the reaction C2H2* → 2 CH* on Si-terminated Mo3Si(110) precovered with 17.7 Si per nm², 1.35 nm² cell by harmonic transition-state theory on optB88-vdW//rev-vdW-DF2 (remark: the same calculation in rev-vdW-DF2 missed its lab check on clean surfaces' barriers; the surface itself rearranges; the search may have missed a lower arrangement of the layer; the barrier may be too low, as DFT didn't follow the whole path) => 200 °C forward rate constant, log10(k/s⁻¹) -0.8, 300 °C forward rate constant, log10(k/s⁻¹) 1.6, 400 °C forward rate constant, log10(k/s⁻¹) 3.4, log10 of the probability of reaction per surface impingement from the gas at 300 °C 0.0
amorphous indium-zinc oxide (1:3 In:Zn), Zn atom (bonded to 4 O; 3.56 Å from the defect) at an O vacancy (charge 0; the missing O was bonded to 2 In and 1 Zn; nearest metals Zn at 1.2 Å, In at 1.9 Å, In at 2.1 Å, Zn at 3.2 Å and Zn at 3.4 Å) by r2SCAN (remark: not checked against measurements; a learned potential made the glass; with the core hole its sign may differ) => initial-state ΔBE(Zn 1s) vs. the Zn mean in the defect-free film 0.31 eV, initial-state contribution to the Zn 1s binding energy shift, referenced to the same atom with no defect present -0.01 eV
breakup of surface-bound HCOOH into adsorbed HCO and OH fragments on the (111) face of iridium already carrying 2.9 PF3 per square nanometer, periodic surface cell of 1.03 square nanometres by optB88-vdW//rev-vdW-DF2 (remark: not checked against measurements) => ΔEr (each adsorbed species calculated separately) 0.15 eV
hydrogen-terminated germanium (111) with one hydrogen atom on each outermost germanium atom, C atom (in C3H9Si; bonded to 3 H and Si; one of 3 alike) of the adsorbed product of the step Ge-H* + SiMe3(NMe2) → Ge-SiMe3* + HNMe2, θ = 0.80 nm⁻² by HSE06 ΔSCF on r²SCAN+rVV10 geometries (remark: its lab check passed, but had no case like this; the product may have lower forms) => C 1s binding energy (referenced to the vacuum level of the adsorbate-free surface, calibrated to one measured line) 288.73 eV
Na2Si2O5 glass, one N2 molecule, at one cell's bottleneck, in a ring of 2 Na, 3 Si and 5 O atoms, centred 1.27 Å from the nearest atom of the undisturbed glass, closest contact N to Na 2.46 Å, at the transition state by r²SCAN+rVV10 (remark: a learned potential made the glass; bonds of the glass change; a lower path may be missing) => net Bader charge on the molecule -0.05 e, guest molecule bond length 1.112 Å, Δr_max of the host atoms 1.86 Å, glass deformation energy E_def 0.89 eV, residual deformation energy of the host after guest removal 0.25 eV
SiH2Cl on Co/Si-terminated CoSi(100) in the presence of preadsorbed CO (3.4 × 10¹⁴ cm⁻²), periodic surface cell of 1.17 square nanometres by optB88-vdW//rev-vdW-DF2 (remark: the same calculation in rev-vdW-DF2 missed its lab check on clean surfaces) => formation energy relative to SiH4(g), HCl(g) and H2(g) -2.19 eV, change in E_ads with respect to the pristine surface (positive = less strongly bound) -0.07 eV
m-zirconia, Ti incorporated on the Zr sublattice neighboring an O monovacancy, charge -1, spin 1/2, on the O site with 3 Zr at a mean 2.09 Å, about C1 symmetry, nucleus: O with 3 Zr at 2.12 to 2.26 Å and 1 Ti at 2.18 Å, 2.18 Å from the atom with the most spin by DD-PBE0 on HSE06 geometries (remark: the sign means little, as η is near 1) => nuclear quadrupole coupling constant of ¹⁷O 0.75 MHz
β-Si3N4(0001) with 6.0 NH2 and 6.0 NH per nm², after adding 5.3 HCl per nm², one impact of a neutral 50 eV Ar atom, incident along the normal, aimed at a point 0.1 Å from the highest Si atom, on a line that passes 1.22 Å from H 4.1 Å above the top and 0.33 Å from H 3.1 Å above the top, slab at 0 K by RPBE on r²SCAN geometries (remark: not checked against measurements; a longer run might end differently; one trajectory, not a mean) => ΔE_final of the relaxed Ar-holding slab and everything that left it, at rest, relative to the untouched slab plus free Ar 0.41 eV
Ti(CH3)Cl3/SiHCl3 process 5 Ti(CH3)Cl3 (gas) + 27 SiHCl3 (gas) -> Ti5Si3 (solid) + 24 SiCl4 (gas) + 11 H2 (gas) + 5 CH4 (gas) by CCSD(T) with measured sublimation enthalpies and rev-vdW-DF2's formation energy of the solid => 298 K reaction enthalpy -4.84 eV
cubic cobalt disilicide (Fm-3m), (111) cleavage with C replacing Si atoms at the fracture plane, fluorite prototype, 2.05 C/nm² or 1 per 4 primitive cells in the plane, uncharged cell, cleavage between planes with d = 1.53 Å, Si outermost on both fracture surfaces by r2SCAN (remark: not checked against measurements; r2SCAN probably overstates the clean faces' magnetism) => change in work of separation per C solute atom vs. the undoped crystal, without surface relaxation 0.27 eV, maximum traction under rigid separation 31.6 GPa, relative change in peak traction with respect to the pure crystal 2.8 %
missing O atom near the interface of amorphous ZrO2 with amorphous SiO2, 5.6 Å from interface 2 in a-SiO2, coordinated by 2 Si by HISS (remark: one site in one model; includes a wider rearrangement of the stack; not converged with the cell's size; the same calculation in HSE06 missed its lab check) => effective U for charge state +1 -0.89 eV
hydroxylated bixbyite Y2O3(111), with 3.1 bridging OH per nm², C atom (in C2H3O2; bonded to 2 O and C) of reacted acetic acid (split into C2H3O2 (on Y) and H (on O)), coverage 0.52 per nm² by PBEsol ΔSCF on r²SCAN+rVV10 geometries (remark: not checked against measurements; other products may be lower; less sure, as electrons probably drifted into a level that the hole pulls down) => C 1s binding energy shift relative to C bonded to 2 O and C in gas-phase AcOH -2.57 eV